{"formula": "RhPb2", "sg": "I4/mcm", "observed": "a = 6.664, c = 5.865 Å (C16 type)", "xc": "r2SCAN", "lattice constant a [Å]": 6.728, "lattice constant c [Å]": 5.876, "density [g/cm³]": 12.92, "mean distance to the nearest neighbour [Å]": 2.909, "mean distance from Pb to its 15 nearest neighbours [Å]": 3.362}
{"formula": "La2Ni2Ga", "sg": "Cmmm", "case": "(100) surface, 3.9 Å film", "xc": "optB88-vdW", "remark": "doubtful", "work function [eV]": 1.99}
{"formula": "tetragonal Cs2K2Mg4Sb3As", "sg": "I4mm, tetragonal", "xc": "PET-MAD-S 1.6 (machine-learned potential)", "volume [Å³/atom]": 33.2}
{"formula": "tetragonal Ti3AuAl2 (110) surface", "sg": "P4/mmm, tetragonal", "case": "8.0 Å thick", "xc": "HSE06", "density of states within about 0.2 eV of the Fermi level [states/eV per atom]": 0.766}
{"formula": "Hf3ZrO", "sg": "P1", "case": "neutral Zr vacancy (13-fold site), 30-atom cell", "xc": "r2SCAN", "mean outward shift of the defect site's first shell of neighbours [Å]": 0.052, "largest shift of a host atom [Å]": 0.098}
{"formula": "Ta3Ru", "sg": "Pm-3n", "case": "neutral Ta vacancy, 32-atom cell", "xc": "r2SCAN+SOC", "density of states within about 0.4 eV of the Fermi level [states/eV per atom]": 0.687}
{"formula": "monoclinic Pd7Ni5", "sg": "C2/m, monoclinic", "xc": "SOGGA", "net moment [μB/atom]": 0.51}
{"formula": "tetragonal HfNb2Ga2", "sg": "P4/mbm, tetragonal", "xc": "vdW-DF-C09", "theoretical band gap [eV]": 0.00}
{"formula": "scheelite-type SrMoO4", "sg": "I41/a, tetragonal", "case": "Y_{Mo} defect, with 12.5% yttrium", "xc": "HISS", "theoretical gap between filled and empty levels [eV]": 1.092, "net spin moment of the cell [μB]": 3, "largest spin moment on one atom [μB]": 0.694}
{"formula": "cubic CuBC4N4", "sg": "P-43m, cubic", "case": "Ru_{Cu} defect, 1 in every 4 substituted", "xc": "rMS-RPBEl", "net spin moment of the cell [μB]": 3, "largest spin moment on one atom [μB]": 2.180}
{"formula": "rhombohedral Mo2O3", "sg": "R-3c, rhombohedral", "xc": "PBEsol", "energy of formation [eV/atom]": -1.85}
{"formula": "rhombohedral Mg2HfSnO6", "sg": "R3, rhombohedral", "case": "neutral V_{Mg} defect (site 1 of 2), supercell of 40 atoms", "xc": "PBEsol", "net spin moment of the cell [μB]": 2, "largest spin moment on one atom [μB]": 0.249}
{"formula": "monoclinic Nb9Bi2S16", "sg": "C2/m, monoclinic", "case": "far configuration", "xc": "rMS-RPBEl", "density of states within about 0.4 eV of the Fermi level [states/eV per atom]": 0.485}
{"formula": "tetragonal CoCu", "sg": "P4/nmm, tetragonal", "xc": "MACE-MPA-0 (machine-learned potential)", "volume [Å³/atom]": 11.5}
{"formula": "hexagonal Sr2Au3Ga6 (10-10) surface", "sg": "P-62m, hexagonal", "case": "20.3 Å thick", "xc": "PBEsol", "work function [eV]": 3.50}
{"formula": "rhombohedral Al2B4N5P", "sg": "R3, rhombohedral", "case": "ultrathin sheet, layer number N = 1", "xc": "TASK", "remark": "doubtful", "electron affinity [eV]": 2.76}